We ran HISS on the (110) surface plane of tetragonal Sr$_4$Mg$_3$Ag (space group P4/mmm, tetragonal) (5.7 Å thick) (remark: doubtful) and found that its electronic density of states near the Fermi level (within about 0.2 eV) is 0.833 states/eV per atom.
When the (0001) surface plane of 9R Li (space group R-3m, rhombohedral) (7.4 Å thick) is calculated with vdW-DF, the electronic density of states near the Fermi level (within about 0.2 eV) is 0.526 states/eV per atom.
When trigonal Ba$_2$Sr$_7$ (space group P-3m1, trigonal) is calculated with WC, the electronic density of states near the Fermi level (within about 0.2 eV) is 1.015 states/eV per atom.
When a (10-10) film of Ni2InGa2 (about 11 Å thick (on the ordered crystal's own axes), with Zn for the outermost Ga) is calculated with r²SCAN, the electronic density of states near the Fermi level (within about 0.2 eV) is 0.460 states/eV per atom.
When the (110) surface plane of monoclinic Sr$_3$Cu$_4$Al$_2$ (space group C2/m, monoclinic) (12.0 Å thick) is calculated with GGA-PBEsol, the electronic density of states near the Fermi level (within about 0.2 eV) is 0.658 states/eV per atom.
We ran HSE on the (110) surface of PtPdCu2 (space group Fm-3m) (8.4 Å film) (remark: doubtful) and found that its electronic density of states near the Fermi level (within about 0.2 eV) is 0.581 states/eV per atom.
When the (010) surface plane of orthorhombic Sc$_3$Ru$_2$Co (space group Cmmm, orthorhombic) (13.3 Å thick) is calculated with GGA-PBEsol, the electronic density of states near the Fermi level (within about 0.2 eV) is 0.779 states/eV per atom.
When AuTe2Cl (space group Cm) is calculated with GGA-PBEsol, the electronic density of states near the Fermi level (within about 0.2 eV) is 0.060 states/eV per atom.
We ran rev-vdW-DF2 on the (11-20) surface of TaCu2 (space group P6/mmm) (8.4 Å film) and found that its electronic density of states near the Fermi level (within about 0.2 eV) is 0.873 states/eV per atom.
We ran MS-B86bl on the (010) surface plane of orthorhombic Mg$_2$Au$_3$Cu (space group Cmmm, orthorhombic) (13.4 Å thick) and found that its electronic density of states near the Fermi level (within about 0.2 eV) is 0.319 states/eV per atom.
When the (110) surface of Ta5Pd (space group P4/mmm) (7.0 Å film) is calculated with DFT-LDA, the electronic density of states near the Fermi level (within about 0.2 eV) is 1.330 states/eV per atom.
When VSiSb (space group P4/nmm) is calculated with GGA-PBEsol, the electronic density of states near the Fermi level (within about 0.2 eV) is 0.247 states/eV per atom, the G$_{VRH}$ is 115.3 GPa, the E$_{VRH}$ is 272.2 GPa, the stiffness matrix element C11 is 273.6 GPa, the stiffness matrix element C12 is 95.60 GPa and the stiffness matrix element C13 is 69.31 GPa.
We ran HSE12s on tetragonal RhBi$_4$ (space group P4/nbm, tetragonal) and found that its electronic density of states near the Fermi level (within about 0.2 eV) is 0.488 states/eV per atom.
We ran v2-sregTM on cubic NbCoNiAl (space group F-43m, cubic) and found that its electronic density of states near the Fermi level (within about 0.2 eV) is 0.782 states/eV per atom, its ⟨v$_F$⟩ is 2.603 10⁵ m/s, its spin polarization P close to the Fermi level is -55.66 % and its largest atomic spin magnetic moment is 1.123 μB.
We ran r2SCAN+rVV10 on the (100) surface of MoIr2Co (space group I4/mmm) (7.6 Å film) and found that its electronic density of states near the Fermi level (within about 0.2 eV) is 0.905 states/eV per atom, its spin polarization P close to the Fermi level is 0.91 % and its largest atomic spin magnetic moment is 2.068 μB.
We ran GGA-PBEsol on a (010) film of Hf$_3$Ti$_2$In (thickness ≈ 13 Å, indexed as {110} in the underlying tetragonal cell, Al substituted for the outermost Ti) and found that its electronic density of states near the Fermi level (within about 0.2 eV) is 1.304 states/eV per atom.
When the (110) surface plane of tetragonal WRh (space group P4/mmm, tetragonal) (11.6 Å thick) is calculated with r2SCAN+rVV10, the electronic density of states near the Fermi level (within about 0.2 eV) is 0.735 states/eV per atom.
We ran SOGGA on the (110) surface of IrRh3 (space group Pmmm) (8.8 Å film) (remark: doubtful) and found that its electronic density of states near the Fermi level (within about 0.2 eV) is 1.424 states/eV per atom.
When a (010) film of CaPtGa$_2$ (roughly 10 Å in thickness, outermost Ca sites occupied by Sr) is calculated with PBEsol+SOC, the electronic density of states near the Fermi level (within about 0.2 eV) is 0.499 states/eV per atom.
When the (010) surface plane of monoclinic Sc$_3$SiTe$_2$ (space group C2/m, monoclinic) (12.0 Å thick) is calculated with GGA-PBEsol, the electronic density of states near the Fermi level (within about 0.2 eV) is 0.607 states/eV per atom.
When a (100) film of NbIr$_2$Cu (thickness ≈ 8 Å, indexed as {110} in the underlying tetragonal cell, Ag substituted for the outermost Cu) is calculated with HSEsol+SOC, the electronic density of states near the Fermi level (within about 0.2 eV) is 0.502 states/eV per atom.
When the (100) surface plane of orthorhombic Sc$_2$Pt$_2$Ga (space group Immm, orthorhombic) (4.2 Å thick) is calculated with HISS+SOC, the electronic density of states near the Fermi level (within about 0.2 eV) is 0.524 states/eV per atom.
We ran HSE on the (100) surface plane of tetragonal LaPdAuGe$_2$ (space group P4/nmm, tetragonal) (4.4 Å thick) and found that its electronic density of states near the Fermi level (within about 0.2 eV) is 0.502 states/eV per atom.
When a sheet of hexagonal Ni$_2$PTe$_2$ (space group P6$_3$/mmc, hexagonal) (thickness of 2 layers) is calculated with DFT-LDA, the electronic density of states near the Fermi level (within about 0.2 eV) is 0.550 states/eV per atom.